Simulation summary

Formula; Symmetry; System; Method; Remark; Result
ordered Ga0.5Al0.5Sb; P-4m2, #115; Mo_Al, chemically ordered alloy, elemental reservoirs (Δμ_i = 0 for all species); DFT-HSE06; "a hybrid suits this metal reservoir poorly; not checked against measurements"; "formation energy with Fermi level in mid gap 3.15 eV; most stable charge with Fermi level in mid gap 0.00 e; formation energy with Fermi level at valence band top (charge +1) 2.65 eV; formation energy with Fermi level at valence band top (charge 0) 3.15 eV; formation energy with Fermi level at valence band top (charge -1) 4.05 eV"
ordered Mg0.75Cd0.25Te; P-43m, #215; As_i, chemically ordered alloy, elemental reservoirs (Δμ_i = 0 for all species); rev-vdW-DF2 with HSE06 band edges; "a lower state may be missing; not checked against measurements"; "formation energy with Fermi level in mid gap 2.32 eV; most stable charge with Fermi level in mid gap 1 e"
rhombohedral lanthanum aluminum oxide; -; Ca_Al, μ_i = μ_i(pure element) for every species; r²SCAN with HSE06 band edges; not checked against measurements; "formation energy with Fermi level in mid gap 3.83 eV; most stable charge with Fermi level in mid gap -1 e"
zircon (ZrSiO4); -; Mo_Zr, μ_i = μ_i(pure element) for every species; r²SCAN with HSE06 band edges; not checked against measurements; "formation energy with Fermi level in mid gap 6.89 eV; most stable charge with Fermi level in mid gap 0.00 e"